Task: estimate the r²SCAN+rVV10 result for monoclinic AsGeSbSe₅ (No. 12).
Answer: formation energy -0.23 eV/atom

Task: estimate the r²SCAN+rVV10 result for trigonal Co₂MoNbS₆ (No. 164).
Answer: formation energy -0.86 eV/atom